Computed values

Task: estimate the r2SCAN+rVV10 result for the band of the wag of SbH2 bonded to Si (mixed with the motion of the slab's own bonds; one mode per cell) at the reacting site after the step SbH3(g) → SbH2* + H* (at two bonded surface atoms (bare Si and bare Si)) on otherwise H-covered Si(110) (1.3 nm² cell) (remark: the product may have lower forms).
Answer: ω_harm 528 1/cm